Computed values

Zn2Cd2SSeTe2 (Pm)
functional: GGA-PBE
remark: doubtful: it includes the strain energy of another functional's geometry
energy of mixing from Cd4SSeTe2 and Zn4SSeTe2 in the R3m structure: 11.66 meV/atom